Calculated properties

With PBEsol, with the gap widened to HSE06's, we obtain for MgLi2SiTe4 (I-42m) a high-frequency dielectric constant with the band gap corrected to the HSE06 value of 5.7 and a static dielectric constant with the band gap corrected to the HSE06 value of 7.9. Calculations on HgSb$_{2}$Si (I$\bar{4}$2d) with HSE06 yield a theoretical smallest direct band-gap energy E$_{g}$,dir of 0.10 eV. With r2SCAN, we obtain for the (010) facet of O$_{2}$PtRb$_{2}$ (Immm) an E$_{surf}$ of 0.6 J/m². Calculations on GdRuPO (P4/nmm) with r2SCAN yield a mean atomic volume of 16 A^3/atom. Calculations on CaCu$_{3}$Mn$_{2}$O$_{12}$Ru$_{2}$ (C2/m) with r2SCAN (remark: the magnetic order is undecided) yield a total magnetic moment per atom of 0.1 μB/atom. Calculations on BaZn2(PO4)2 (P21/c) with r2SCAN yield a K$_{0}$ of 62 GPa. With HSE06, we obtain for BaCa$_{2}$P$_{2}$ (P$\bar{3}$m1) a theoretical smallest direct band-gap energy E$_{g}$,dir of 2.25 eV and a theoretical E$_{g}$^SOC of 2.16 eV. Calculations on the (100) facet of InO$_{14}$P$_{4}$Sb (Pna2$_{1}$) with r2SCAN yield an E$_{surf}$ of 1.0 J/m². With r2SCAN, we obtain for O$_{4}$PtV (I4$_{1}$md) a mean atomic volume of 10 A^3/atom. Calculations on CaGd$_{2}$O$_{4}$ (Pnma) with r2SCAN yield a K$_{0}$ of 97 GPa. In experiments on CuWO4 (P-1), the formation enthalpy is -1105 kJ/mol (298 K). Calculations on triclinic cupric tungstate with r2SCAN+U yield a formation energy of -1.7 eV per atom. Calculations on GeO$_{5}$Sc$_{2}$ (C2/c) with r2SCAN yield a static relative permittivity of 11.